Simulation summary

1. vacant O site near the interface of (001)-oriented monoclinic ZrO2 on amorphous SiO2, 1.5 Å into the monoclinic ZrO2 from interface 1, at a site bonded to 3 Zr: DFT-HSE06 (remark: one site in one model; shallow levels aren't counted; includes a wider rearrangement of the stack) q_stable at EF = E_VBM of monoclinic ZrO2 2 e, defect charge state favoured when the Fermi level sits at the conduction-band minimum of m-ZrO2 -1 e